At the r²SCAN level, NiTa metallic glass (remark: a learned potential made the glass; some cells are partly ordered; not converged) shows a thermopower S at T = 300 K of 0.8 μV/K.

According to r2SCAN+rVV10, amorphous In20Ge14Se50S16 (remark: a learned potential made the glass; this method failed its lab check; its conductivities tend to be low) has an Allen–Feldman thermal conductivity κAF at 300 K of 0.168 W/m·K and a 300 K thermal diffusivity of 0.123 mm²/s.

According to r2SCAN+rVV10, amorphous aluminum hafnium lanthanum oxide (Al0.65Hf0.19La0.16O1.595) (remark: a learned potential made the glass) has a Cahill-Pohl minimum thermal conductivity at 300 K of 1.1 W/m·K, a Cahill–Pohl κ_min in the high-temperature limit of 1.3 W/m·K, a longitudinal sound velocity of 5.74 km s⁻¹ and a transverse acoustic velocity of 3.14 km s⁻¹.

According to r²SCAN, a-Se-Ge-Te (16 at.% Ge and 9 at.% Te, balance Se) (remark: a learned potential made the glass) has a static dielectric constant ε0 of 10.735.